Computed values

When GaAl6As7 (space group I-4m2) is calculated with GGA-PBEsol, the ΔE_f is -0.4 eV atom⁻¹. We ran HSE06 hybrid DFT on rhombohedral Ba₂LaRuO₆ (space group R3̄) (-0.75% biaxial strain in the (0001) plane) (remark: not the ground state) and found that its calculated VBM–CBM gap is 2.2 eV. When tetragonal LaRhP (space group I4₁md) is calculated with vdW-DF-cx, the density of states N(E) averaged over approximately E_F ± 0.2 eV is 0.548 states/eV per atom. When rhombohedral ScSbNi₂O₆ (space group R3) (-1.5% biaxial strain in the (11-20) plane) is calculated with r2SCAN meta-GGA (remark: not the ground state), the wavenumber of the lowest-lying optical phonon at the Brillouin zone centre (negative if imaginary) is 180.4 1/cm. We ran HSE03 on hexagonal Mg₃Ru (space group P6₃/mmc) and found that its density of states N(E) averaged over approximately E_F ± 0.2 eV is 0.462 states/eV per atom. We ran HSE06 hybrid DFT on trigonal CMn₂ (space group P3̄m1) and found that its mean atomic volume is 11 Å³ per atom. When In4AsSb3 (space group P3m1) is calculated with SevenNet-0 (machine-learned potential) (remark: without LO-TO splitting), the highest Γ-point phonon frequency is 183 1/cm. We ran r2SCAN+D3(BJ) on Ti2SSeTe2 (space group P3m1) and found that its density of states N(E) averaged over approximately E_F ± 0.4 eV is 0.466 states/eV per atom.